First-principles data

[PBEsol] monoclinic PtCu5 [C2/m]: mean bond length between the Pt site and its 12 nearest neighbours = 2.597 angstrom
[PBE] monoclinic CoPd2Pt [Cm]: mean bond length between the Pt site and its 12 nearest neighbours = 2.734 angstrom
[PBE] AlPtCu2 [P2/m]: mean bond length between the Pt site and its 12 nearest neighbours = 2.681 angstrom